{"compound": "bare cubic TaN(100), distorted", "system": "surface Ta atom (bonded to 5 N and H, and to C of the adsorbate; 0.7 Å below the adsorbate-free surface's top heavy atom) beside intact adsorbed SiMe2(NMe2)2, coverage 0.65 per nm²", "method": "r2SCAN+rVV10", "remark": "the thin slab distorts; the surface is metastable, as it has a lower form; partly dissociated, with a bond stretched by over 18%", "d_min(Ta–N) [Å]": 2.16, "length of the longest tantalum–nitrogen bond [Å]": 2.34, "bond length d(Ta-H) [Å]": 2.27, "surface–adsorbate Ta–C bond length [Å]": 2.81}